Simulation summary

With LAK on r²SCAN geometries, we obtain for a Zn atom (bonded to 4 O; 2.91 Å from the defect) at interstitial H (charge -1; as H on metal; nearest metals Zn at 1.7 Å, Ga at 1.7 Å, Zn at 2.9 Å, Zn at 3.0 Å and In at 3.3 Å) in amorphous oxide with a metal composition of In:Ga:Zn = 1:1:2 (remark: such values missed their lab check; a learned potential made the glass; usually not the lowest form at this charge; includes a lasting rearrangement of the glass; the sign means little, as η is near 1) a ⁶⁷Zn C_Q of 21.4 MHz.

Calculations on B20 rhodium silicide in P213, cubic (averaged over orientations, single crystal with fully diffuse surfaces) with r²SCAN+SOC + a Boltzmann size-effect model (remark: not checked against measurements; its bulk resistivity comes from a calculation that missed its lab check; leaves out conduction by topological surface states) yield a ρ(295 K) of a square wire, w = h = 5 nm of 229 μΩ·cm, a ρ(295 K) of a square wire, w = h = 10 nm of 149 μΩ·cm, a ρ(295 K) of a square wire, w = h = 20 nm of 107 μΩ·cm and a ρ(295 K) of a square wire, w = h = 50 nm of 81.2 μΩ·cm.

Calculations on the reaction O-H* + Ta(NtBu)(NMe2)3 → O-Ta(NtBu)(NMe2)2* + HNMe2 (Ta(NtBu)(NMe2)3 = (tert-butylimido)tris(dimethylamido)tantalum) on methylated amorphous SiO2 (a model of SiOCH), with 2.8 Si-CH3 and 1.4 OH per nm² (1.45 nm² cell) with HSE06-D3(BJ)//r²SCAN+rVV10 (remark: not checked against measurements; one patch of a glass that a learned potential made; the slab may have a lower form) yield a reaction energy from the separated reactants to the adsorbed products of -2.21 eV, a ΔEr for non-interacting reactants going to non-interacting products of -1.66 eV and a ΔE_des (gaseous product) of 0.55 eV.

Calculations on gaseous FeO2 (name: iron dioxide) with PBE0-D3(BJ)//ωB97X-D3(BJ) (remark: not checked against measurements; a ground state's spin is unsure) yield an EA_v of 2.28 eV, an EA (adiabatic) of 2.62 eV and an anion vertical detachment energy of 3.11 eV.

With ωB97M-V//ωB97X-D3(BJ), we obtain for the gas-phase dissociative electron attachment e⁻ + PO → P + O⁻ (remark: not checked against measurements) a reaction threshold energy from thermochemistry at 0 K of 4.76 eV.

With optB88-vdW//rev-vdW-DF2, we obtain for SiFI3 adsorbed on Ni-terminated δ-Ni2Si(100) (axes b < a < c) (remark: the same calculation in rev-vdW-DF2 missed its lab check) a surface binding energy of the adsorbate, Eb (negative if bound) of -1.83 eV and an E_f (vs. HF(g), SiH4(g), HI(g), H2(g)) of -5.10 eV.

Calculations on a C atom (bonded to 2 H, C and Zn) of intact adsorbed ZnEt2 on bare monoclinic HfO2(-111) (coverage 0.76 per nm²) with r²SCAN ΔSCF on r²SCAN+rVV10 geometries (remark: not checked against measurements) yield a core-level C 1s binding-energy shift (relative to C bonded to 2 H, C and Zn in gaseous ZnEt2) of -0.60 eV, an initial-state part of the C 1s shift (relative to C bonded to 2 H, C and Zn in gaseous ZnEt2) of 0.67 eV and a final-state (screening) part of the C 1s shift (relative to C bonded to 2 H, C and Zn in gaseous ZnEt2) of -1.27 eV.

With r²SCAN + harmonic transition-state theory, we obtain for the (Ge)(O)(Si)Si dangling-bond center, with the DB on the central Si, near the SiO2/Si0.5Ge0.5(001) interface (Si0.5Ge0.5 coherently strained to Si) (0.7 Å into the Si0.5Ge0.5 from interface 2, total charge +1, reaction: among the atoms of Si-H + H on an anion, a step that breaks O-H and forms H-H) (remark: one path at one site in one model; a more direct path may be much lower; only H's modes are counted; no tunnelling; the same calculation in HSE06 missed its lab check) a deuterium kinetic isotope effect (kH/kD) on the forward rate constant at 125 °C of 2.4 and a deuterium kinetic isotope effect (kH/kD) on the forward rate constant at 400 °C of 1.8.